First-principles data

formula, case, method, remark, conduction band minimum below the vacuum level [eV]
PtSe2, "two-dimensional structure, in-plane ε_xx = ε_yy = +1.5%", r²SCAN, -, 4.47
PbPS3, "sheet, +4% biaxial strain in its plane", GGA-PBEsol, -, 4.83
CdCl2, two-dimensional structure, revTPSS, -, 3.85
GeSe, "sheet, +2.4% uniaxial strain along a shortest lattice vector", HSEsol, "doubtful: the k-points may have missed a band edge, or a crossing of bands", 3.43
GeBiSbTe4, "sheet, +2% uniaxial strain in its plane, at right angles to a shortest lattice vector", GGA-PBE, doubtful, 5.02
SnPtSe2S2, two-dimensional structure, GGA-PBE, -, 4.66
PtPdSe2S2, "two-dimensional structure, uniaxial strain ε_xx = +1%, x ∥ shortest lattice vector", PBEsol+SOC, doubtful, 4.52
GeBi2Te4, "two-dimensional structure, in-plane ε_xx = ε_yy = -1%", vdW-DF-cx, doubtful, 4.68